Simulation summary

PBEsol+DMFT at 600 K with a fixed double counting, paramagnetic predicts that Ni2Al2Si [P3m1] (double counting: fixed, bands: pbesol, kelvin: 600) has a DMFT gap in the paramagnetic phase of 0.0 eV, a DFT+DMFT mass enhancement factor of 1.10, a DMFT electronic specific heat coefficient per formula unit of 2.6 mJ/(mol K²), a largest persistent on-site moment along one axis in the paramagnetic DMFT solution of 0.01 μ_B and a largest equal-time local moment ⟨m_z²⟩^(1/2) from dynamical mean-field theory (DMFT) of 0.94 μ_B.

PBEsol+DMFT at 600 K with a fixed double counting, paramagnetic gives Fe₄Ge₃Hf₂Nb₂Si₄ [No. 139] a DMFT gap in the paramagnetic phase of 0.0 eV, a DFT+DMFT mass enhancement factor of 1.50, a DMFT electronic specific heat coefficient per formula unit of 43.1 mJ/(mol K²), a largest equal-time local moment ⟨m_z²⟩^(1/2) from dynamical mean-field theory (DMFT) of 1.77 μ_B and a largest persistent on-site moment along one axis in the paramagnetic DMFT solution of 0.50 μ_B.

PBEsol+DMFT at 600 K with U = 6.5 eV and a fixed double counting, paramagnetic predicts that Al₇Cu₆NiTe₁₄ [No. 115] (u: 6.5, double counting: fixed, bands: pbesol, kelvin: 600) has a DMFT gap in the paramagnetic phase of 0.3 eV, a largest persistent on-site moment along one axis in the paramagnetic DMFT solution of 0.84 μ_B and a largest equal-time local moment ⟨m_z²⟩^(1/2) from dynamical mean-field theory (DMFT) of 1.02 μ_B.

PBEsol+DMFT at 600 K with a fixed double counting, paramagnetic gives V2Mn2Fe2GeSi4 [Ibam] (double counting: fixed, kelvin: 600) a DMFT gap in the paramagnetic phase of 0.0 eV, a DFT+DMFT mass enhancement factor of 1.80, a DMFT electronic specific heat coefficient per formula unit of 65.1 mJ/(mol K²), a largest persistent on-site moment along one axis in the paramagnetic DMFT solution of 0.73 μ_B and a largest equal-time local moment ⟨m_z²⟩^(1/2) from dynamical mean-field theory (DMFT) of 2.05 μ_B.